| crystal | symmetry | system | theory | remark | result | experimental value |
|---|---|---|---|---|---|---|
| cinnabar-type HgSe | - | +3% biaxial strain in the (11-20) plane, other dimensions held | r²SCAN+D3(BJ) | - | E(ε) − E(0) 7.449 meV per atom; mean in-plane normal stress in the tension-positive convention 1.362 GPa | - |
| BaBi2O6 | #162 | - | RS-DDH | - | calculated min. direct gap 3.377 eV | optical gap = 1.93 eV (diffuse reflectance) |
| Ag2ZnGeTe4 | I-42m | - | r²SCAN | doubtful: two programs disagree under PBEsol | cell parameter along the c axis 12.96 Å | - |
| SrAlAgSn2 | #119 | - | r²SCAN | - | ρ_0λ along c 39.85 10⁻¹⁶ Ω m² | - |